Simulation summary

When the O14 Sr5 W3 (010) surface [Cc] is calculated with r2SCAN meta-GGA, the surface energy is 0.78 J m-2.
We ran r2SCAN+rVV10 on the Ta5 W1 (001) surface [C2/m] and found that its surface energy is 3.17 J m-2.
When the Ca2 Ge5 Rh3 (010) surface [Ibam] is calculated with r2SCAN meta-GGA, the surface energy is 1.00 J m-2.
We ran r2SCAN meta-GGA on the (131) surface of Hf4BeN2 [Cmcm] and found that its surface energy is 2.31 J m-2.
We ran r2SCAN meta-GGA on the Al1 Li1 Mg1 Pd1 (111) surface [F-43m] and found that its surface energy is 1.01 J m-2.
When the Ge4 N1 P15 Si4 Zn8 (101) surface [P1] is calculated with r2SCAN meta-GGA (remark: may be polar), the surface energy is 1.05 J m-2.
We ran GGA-PBEsol on the (1-11) surface of Ba8Sr7Bi8In8IrO48 [P1] and found that its surface energy is 0.82 J m-2.
When the (11-22) surface of BaMg2 [P63/mmc] is calculated with r2SCAN meta-GGA, the surface energy is 0.55 J m-2.
When the Cl1 Mn1 O1 (001) surface [P21/m] is calculated with r2SCAN+rVV10, the surface energy is 0.13 J m-2.
When the Ag1 Cu1 Ge1 Hg1 Te4 (101) surface [I-4] is calculated with r2SCAN meta-GGA, the surface energy is 0.30 J m-2.
When the Ga1 N2 Y1 (010) surface [Pna21] is calculated with r2SCAN meta-GGA, the surface energy is 1.34 J m-2.
We ran r2SCAN meta-GGA on the O3 Rh1 Sc1 (10-2) surface [P21/c] and found that its surface energy is 1.99 J m-2.
We ran r2SCAN meta-GGA on the Ba4 Hf5 O15 Sr1 (11-20) surface [R-3m] and found that its surface energy is 1.56 J m-2.
When the Ca1 Fe1 Ge2 Mn1 (103) surface [P4/nmm] is calculated with r2SCAN meta-GGA, the surface energy is 1.04 J m-2.
We ran r2SCAN meta-GGA on the Al1 Hf7 N16 Sr8 (13-1) surface [C2/m] and found that its surface energy is 0.90 J m-2.
We ran r2SCAN+rVV10 on the (211) surface of CuBC4N4 [P-43m] and found that its surface energy is 0.47 J m-2.